| Crystal | Case | Theory | Remark | TS I···H distance (bond cleavage) [Å] | abs(ν_imag) at the TS, rigid slab [cm-1] | net Bader charge of the adsorbate at the transition state [e] | Zero-point vibrational energy correction to the forward reaction barrier [eV] |
|---|---|---|---|---|---|---|---|
| dissociation of adsorbed HI into adsorbed H and I on Mo(110) with 10.7 preadsorbed F atoms per nm² | in-plane cell area 1.12 nm² | rev-vdW-DF2 | the layer has a lower arrangement that the search missed; the layer rearranges into a higher form than its reference, and a lower one may exist; the saddle is mainly another motion than the bond's breaking | 1.68 | 449 | 0.13 | -0.04 |